Relaxed structures from a DFT study of GeH4 adsorbed on Si0.5Ge0.5(100), with OH on each dimer's Si and H on its Ge, on alternate sides of the row

They can include metastable forms and reference structures, such as a clean host or a free molecule. Learned potentials proposed many of the starting structures, and made any amorphous part.

A slab (Ge29H28O4Si28), relaxed in r2SCAN+rVV10 with the first 32 atoms held:
89
Lattice="11.0667 0 0 0 11.0667 0 0 0 28" pbc="T T F"
H 3.598 0.842 5.015
H 9.121 0.841 5.006
H 4.704 1.916 5.021
H 10.257 1.954 5.036
H 0.807 3.582 5.037
H 6.372 3.599 5.017
H 1.93 4.685 5.029
H 7.483 4.721 5.046
H 9.133 6.326 5.044
H 3.584 6.371 5
H 4.724 7.489 5.036
H 10.237 7.505 5.044
H 0.831 9.102 5.049
H 6.342 9.119 5.042
H 1.928 10.234 5.017
H 7.467 10.225 5.018
Ge 2.767 0 5.959
Ge 8.3 0 5.959
Si 0 2.767 5.959
Ge 5.533 2.767 5.959
Ge 2.767 5.533 5.959
Si 8.3 5.533 5.959
Si 0 8.3 5.959
Si 5.533 8.3 5.959
Si 1.383 1.383 7.343
Ge 6.917 1.383 7.343
Si 4.15 4.15 7.343
Ge 9.683 4.15 7.343
Si 1.383 6.917 7.343
Si 6.917 6.917 7.343
Ge 4.15 9.683 7.343
Ge 9.683 9.683 7.343
Si 2.723 2.808 8.673
Si 0.046 5.518 8.703
Ge 5.539 5.526 8.722
Ge 2.754 8.275 8.741
Si 8.257 8.307 8.688
Si 5.549 11.051 8.714
Ge 11.065 0.042 8.761
Ge 8.333 2.737 8.788
Ge 4.119 1.39 9.986
Ge 9.662 6.907 9.992
Si 1.363 4.129 10.127
Si 6.935 4.154 10.069
Si 1.394 9.696 10.057
Si 9.715 1.393 10.229
Ge 4.168 6.914 10.213
Ge 6.912 9.677 10.166
Si 2.771 11.054 11.348
Ge 5.534 2.77 11.386
Si 8.284 5.539 11.361
Ge 11.047 8.332 11.381
Ge 8.34 0 11.649
Si 0.034 2.764 11.57
Ge 2.728 5.489 11.601
Si 5.545 8.308 11.62
Si 1.456 1.289 12.804
Si 6.986 6.848 12.829
Si 4.089 9.761 12.815
Ge 9.634 4.225 12.855
Ge 1.292 6.973 12.921
Si 9.77 9.618 12.942
Ge 6.828 1.43 12.964
Ge 4.208 4.085 12.954
Si 4.986 0.421 14.123
Ge 3.258 2.167 14.133
Si 6.034 5.108 14.113
Si 10.539 6.023 14.137
Ge 8.803 7.766 14.118
Ge 2.279 8.866 14.099
Si 0.527 10.591 14.074
Ge 7.755 3.351 14.157
H 8.383 0.198 15.489
H 2.673 8.533 15.55
H 2.813 2.491 15.574
H 8.153 3.043 15.611
O 5.559 5.56 15.636
H 8.366 8.11 15.556
O 5.282 10.887 15.636
O 0.14 11.028 15.634
O 10.889 5.483 15.665
H 0.762 0.554 16.066
H 6.115 6.2 16.089
H 5.81 0.352 16.242
H 0.355 6.06 16.219
Ge 8.538 0.36 16.993
H 9.498 1.48 17.343
H 7.161 0.746 17.563
H 8.958 10.115 17.634

A slab (Ge29H28O4Si28), relaxed in r2SCAN+rVV10 with the first 32 atoms held:
89
Lattice="11.0667 0 0 0 11.0667 0 0 0 28" pbc="T T F"
H 3.598 0.842 5.015
H 9.121 0.841 5.006
H 4.704 1.916 5.021
H 10.257 1.954 5.036
H 0.807 3.582 5.037
H 6.372 3.599 5.017
H 1.93 4.685 5.029
H 7.483 4.721 5.046
H 9.133 6.326 5.044
H 3.584 6.371 5
H 4.724 7.489 5.036
H 10.237 7.505 5.044
H 0.831 9.102 5.049
H 6.342 9.119 5.042
H 1.928 10.234 5.017
H 7.467 10.225 5.018
Ge 2.767 0 5.959
Ge 8.3 0 5.959
Si 0 2.767 5.959
Ge 5.533 2.767 5.959
Ge 2.767 5.533 5.959
Si 8.3 5.533 5.959
Si 0 8.3 5.959
Si 5.533 8.3 5.959
Si 1.383 1.383 7.343
Ge 6.917 1.383 7.343
Si 4.15 4.15 7.343
Ge 9.683 4.15 7.343
Si 1.383 6.917 7.343
Si 6.917 6.917 7.343
Ge 4.15 9.683 7.343
Ge 9.683 9.683 7.343
Si 2.723 2.809 8.676
Si 0.051 5.516 8.702
Ge 5.536 5.529 8.722
Ge 2.754 8.274 8.741
Si 8.258 8.305 8.688
Si 5.546 11.054 8.715
Ge 0.002 0.04 8.762
Ge 8.332 2.738 8.786
Ge 4.116 1.392 9.993
Ge 9.668 6.905 9.987
Si 1.368 4.133 10.134
Si 6.935 4.157 10.064
Si 1.398 9.693 10.061
Si 9.719 1.398 10.223
Ge 4.159 6.911 10.218
Ge 6.904 9.673 10.161
Ge 5.529 2.785 11.386
Si 8.293 5.534 11.352
Ge 11.055 8.32 11.381
Si 2.772 11.05 11.357
Si 0.037 2.767 11.569
Ge 2.724 5.494 11.625
Si 5.534 8.306 11.62
Ge 8.339 11.065 11.626
Si 1.449 1.284 12.805
Si 6.986 6.843 12.807
Si 4.082 9.756 12.835
Ge 6.835 1.434 12.935
Ge 9.65 4.237 12.859
Si 9.765 9.618 12.914
Ge 4.213 4.09 12.982
Ge 1.287 6.979 12.957
Si 5.011 0.422 14.111
Ge 3.261 2.149 14.129
Ge 7.778 3.331 14.149
Si 6.071 5.102 14.113
Ge 8.773 7.792 14.103
Ge 2.26 8.887 14.129
Si 0.489 10.604 14.079
Si 10.499 6.068 14.163
H 8.332 8.143 15.535
H 2.808 2.449 15.574
H 8.173 2.993 15.599
H 2.772 5.361 15.603
O 5.673 5.603 15.649
H 2.662 8.555 15.575
O 5.377 10.932 15.631
O 0.001 11.051 15.601
O 10.712 5.741 15.768
H 0.419 5.237 16.042
H 6.259 6.258 16.041
H 0.647 0.447 16.142
H 5.934 0.428 16.175
Ge 3.009 5.241 17.105
H 3.947 4.091 17.409
H 3.531 6.553 17.66
H 1.653 4.939 17.757
